r²SCAN gives ZrTeSe (P-3m1) (remark: doubtful: it includes the strain energy of another functional's geometry) a formation energy from the elements of -1.3 eV per atom.
PBEsol predicts that FrCrTe₂ (#166) has a formation energy from the elements of -0.4 eV per atom.
r²SCAN predicts that ZnSnHg₄S₂Se₄ (#8) has a formation energy from the elements of -0.3 eV per atom.
PBEsol predicts that Cd₃Hg₂S₄Te (#44) has a formation energy from the elements of -0.4 eV per atom.
PBEsol gives Cr₃Sn (#223) a formation energy from the elements of 0.2 eV per atom.
PBEsol+D3 gives CdIn4P4S (R3m) (remark: doubtful: it includes the strain energy of another functional's geometry) a formation energy from the elements of -0.3 eV per atom.
PBEsol predicts that InTaP₂O₈ (#12) has a formation energy from the elements of -2.3 eV per atom.
vdW-DF-cx predicts that ZrPtS₃Se (#6) (remark: doubtful: it includes the strain energy of another functional's geometry) has a formation energy from the elements of -1.1 eV per atom.
TPSS predicts that HfWO₄ (#113) (remark: doubtful: it includes the strain energy of another functional's geometry) has a formation energy from the elements of -2.6 eV per atom.
LDA predicts that RuPd₂Si₄ (#166) has a formation energy from the elements of -0.4 eV per atom.
WC predicts that B4N2AsSb (P-4m2) (remark: doubtful: it includes the strain energy of another functional's geometry) has a formation energy from the elements of 0.4 eV per atom.
r²SCAN gives MgCd2Cl6 (C2/m) (remark: doubtful: it includes the strain energy of another functional's geometry) a formation energy from the elements of -1.6 eV per atom.
PBEsol gives Ni₃In₂Bi (#194) a formation energy from the elements of -0.1 eV per atom.
r²SCAN predicts that HfZr₃Co₄Ni₄In₄ (#215) has a formation energy from the elements of -0.4 eV per atom.
r²SCAN+rVV10 gives ZrVSnSe6 (P3m1) a formation energy from the elements of -0.9 eV per atom.
HSE06 gives Mn3SnGe2 (P6/mmm) (remark: doubtful: it includes the strain energy of another functional's geometry) a formation energy from the elements of 0.3 eV per atom.
PET-MAD-S 1.6 (machine-learned potential) predicts that Cd2AlNS2 (Cmc21) has a formation energy from the elements of -0.9 eV per atom.
PET-OMAD-S (machine-learned potential) gives K₄LiCuAsSb (#8) a formation energy from the elements of -0.4 eV per atom.
SevenNet-0 (machine-learned potential) predicts that Sc₄Bi₃Se (#65) (42% unlike-species pairs, Immm ordering) has a formation energy from the elements of -1.0 eV per atom.
AM05 gives LiAs₃O₈ (#12) (remark: doubtful: it includes the strain energy of another functional's geometry) a formation energy from the elements of -1.1 eV per atom.
LDA gives LiHfPtGa (#216) a formation energy from the elements of -0.9 eV per atom.
In the lab, CaTiO3 (Pnma) shows a formation enthalpy of -1660.6 kJ/mol (298 K). HSE06 predicts that CaTiO₃ (#127) has a formation energy from the elements of -3.3 eV per atom.
r²SCAN gives Ti3TaCd2C2 (P3m1) a formation energy from the elements of -0.6 eV per atom.
RPA@r²SCAN gives ZnAsP (#156) a formation energy from the elements of 0.1 eV per atom.